DFT results

When interstitial hydrogen near the interface between GeO₂ and Ge(110) (5.6 Å into the amorphous GeO2 from interface 2, bonded to 1 O at charge +1, bonded to 1 O at charge -1) is calculated with hybrid DFT (HSE06) (remark: one site in one model; a metastable level; its rebonding leaves an atom further out short of a bond; the H stays a proton, with its electrons on the stack's own atoms; this method missed its lab check), the trap energy ET − EV for the 0/-1 transition, referenced to the Ge valence band is 0.37 eV, the (0/-1) charge transition level below the CBM of Ge is 0.29 eV, the 0/-1 trap level above the valence band edge of amorphous GeO₂ is 3.68 eV and the trap depth below the conduction band of amorphous GeO₂, 0/-1 transition is 1.50 eV.
When vacant O site near the junction of HfO₂ with the (001) surface of Ge (0.4 Å into the amorphous HfO2 from interface 1, the upper (001) face of Ge against HfO2, at a site bonded to 2 Ge + 1 Hf) is calculated with DFT (r2SCAN) (remark: one site in one model; one charge is only metastable; the same calculation in HSE06 missed its lab check), the trap energy ET − EV for the 0/-2 transition, referenced to the Ge valence band is 0.50 eV.
When a Ge dangling bond (backed by three Ge) with B in place of the Ge near the interface of Al2O3 on Ge(001) (0.5 Å into the Ge from interface 2, the lower (001) face of Ge against Al2O3) is calculated with TASK (remark: one site in one model; the same calculation in HSE06 missed its lab check), the trap energy ET − EV for the 0/-1 transition, referenced to the Ge valence band is 0.41 eV.
We ran DFT (r2SCAN) on a Ge monovacancy near the interface between SiO₂ and Ge(001) (3.4 Å into the Ge from interface 1, at a site bonded to 4 Ge) (remark: one site in one model; one charge is only metastable; not converged with the cell's size; the same calculation in HSE06 missed its lab check) and found that its trap energy ET − EV for the -2/-3 transition, referenced to the Ge valence band is 0.63 eV and its trap energy ET − EV for the -3/-4 transition, referenced to the Ge valence band is 0.87 eV.